Q: What does DFT-PBEsol give for Al₅NAs₄ (#8)?
A: The energy of formation is -0.49 eV per atom.

Q: What does N12-SX give for a sheet of Mo2S3Se (Pmc21) (4 layers) (remark: doubtful)?
A: The ionization potential is 6.07 eV.

Q: What does optB88-vdW give for a nanosheet of Hf₂TiSnS₈ (#12) (2-layer)?
A: The electron affinity is 6.20 eV.

Task: estimate the hybrid DFT (HSE06) result for the (101̄0) surface of WRh₅ (#189) (12.2 Å thick film).
Answer: calculated band gap 0.00 eV

Task: estimate the DFT-PBEsol result for the (100) surface of Fe₅Ga (#65) (5.9 Å thick film).
Answer: surface energy 2.56 J/m²

Task: estimate the BEEF-vdW result for Sr4CaB3PN5 (P4/mmm) (close pair) (remark: doubtful: it includes the strain energy of another functional's geometry).
Answer: interaction energy of the pair (negative for attraction) 1.668 eV

Task: estimate the DFT (r2SCAN) result for the (112̄0) surface of ordered AlAs₀.₅Sb₀.₅ (#156) (4.2 Å thick film).
Answer: electron affinity 3.68 eV

Task: estimate the hybrid DFT (HSE06) result for the (110) surface of AcSCl (#216) (7.4 Å thick film).
Answer: ionization potential 5.36 eV

Task: estimate the r2SCAN+D3(BJ) result for a sheet of HfSbTe4 (C2/m) (2 layers).
Answer: mean distance to the nearest neighbour 2.899 Å, height between the outermost atoms 10.27 Å and mean spacing of the layers 6.727 Å

Task: estimate the rVV10 result for a nanosheet of VPtSSe₃ (#8) (1-layer slab) (remark: doubtful).
Answer: ionization potential 5.29 eV

Task: estimate the r2SCAN+rVV10 result for a nanosheet of CrGaSe₃ (#11) (2-layer).
Answer: cleavage energy 0.26 J/m²

Task: estimate the hybrid DFT (HSE06) result for the (101) surface of IrIn₂ (#140) (12.8 Å thick film).
Answer: calculated band gap 0.00 eV